First-principles data

At the GGA-PBEsol level, RuFe3Si4 in R3 shows a G_VRH of 133.7 GPa, a Young's modulus (Voigt–Reuss–Hill average) of 337.2 GPa, a stiffness matrix element C11 of 412.6 GPa, a stiffness matrix element C12 of 142.8 GPa, a stiffness matrix element C13 of 140.5 GPa and a stiffness matrix element C33 of 445.8 GPa.
According to rigid-ion Morse (force field), CaSrGe2O6 in P4/mmm has a G_VRH of 115.5 GPa, a Young's modulus (Voigt–Reuss–Hill average) of 292.1 GPa, a stiffness matrix element C11 of 306.8 GPa, a stiffness matrix element C12 of 160.1 GPa, a stiffness matrix element C13 of 156.3 GPa and a stiffness matrix element C33 of 303.0 GPa.
At the PET-OMat-S (machine-learned potential) level, orthorhombic Ca2Hf2SnCl5 in Immm shows a G_VRH of 19.28 GPa and a Young's modulus (Voigt–Reuss–Hill average) of 50.95 GPa.
At the MACE-MPA-0 (machine-learned potential) level, FeCu in I41/amd shows a G_VRH of 55.49 GPa, a Young's modulus (Voigt–Reuss–Hill average) of 148.2 GPa, a stiffness matrix element C11 of 180.7 GPa, a stiffness matrix element C12 of 131.3 GPa, a stiffness matrix element C13 of 134.6 GPa and a stiffness matrix element C33 of 189.7 GPa.